DFT results

## Sc2Si2O7(010) covered by Mo5Si3(100)
r²SCAN+rVV10 results
shortest distance across: 2.05 Å
interface dipole: 1.34 eV